Within PBE0-D3(BJ)//ωB97X-D3(BJ), the gas-phase dissociative electron attachment e⁻ + Rh(CO)3(NO) → Rh(CO)2(NO)⁻ + CO (remark: not checked against measurements; the double hybrid and the other functionals disagree) is found to have a 0 K thermochemical threshold energy of -0.97 eV.
the gas-phase dissociative electron attachment e⁻ + c-C4H2F4 → C4HF4⁻ (SMILES FC1(F)[C]=CC1(F)F) + H (parent molecule: 3,3,4,4-tetrafluorocyclobutene) was studied in PBE0-D3(BJ)//ωB97X-D3(BJ) (remark: not checked against measurements), where its 0 K thermochemical threshold energy equals 2.34 eV.
Within CCSD(T)//ωB97X-D3(BJ), the gas-phase dissociative ionization e⁻ + GaMe(vinyl) → Ga(vinyl)⁺ + CH3 + 2 e⁻ (remark: not checked against measurements) is found to have a 0 K thermochemical threshold energy of 9.33 eV.
Within ωB97M-V//ωB97X-D3(BJ), the gas-phase ion-pair formation e⁻ + Ti(NHMe)4 → Ti(NHMe)3⁺ + NHMe⁻ + e⁻ (remark: not checked against measurements) is found to have a 0 K thermochemical threshold energy of 8.91 eV.
Within ωB97M-V//ωB97X-D3(BJ), the gas-phase dissociative electron attachment e⁻ + YH(vinyl)2 → YH(vinyl)⁻ + C2H3 (remark: not checked against measurements) is found to have a 0 K thermochemical threshold energy of 2.91 eV.
SH⁻ formation via Te atom loss upon electron attachment to gas-phase Te(SH) was studied in PBE0-D3(BJ)//ωB97X-D3(BJ) (remark: not checked against measurements), where its 0 K thermochemical threshold energy equals 0.20 eV.
Within PBE0-D3(BJ)//ωB97X-D3(BJ), the dissociation of an isolated NiOF molecule into NiF and O⁻ upon capture of a free electron (remark: not checked against measurements) is found to have a 0 K thermochemical threshold energy of 2.61 eV.
free-electron capture by gas-phase B2(OH)4 with loss of neutral B(OH)2 to form B(OH)2⁻ (parent molecule: tetrahydroxydiboron) was studied in ωB97M-V//ωB97X-D3(BJ) (remark: not checked against measurements), where its 0 K thermochemical threshold energy equals 3.90 eV.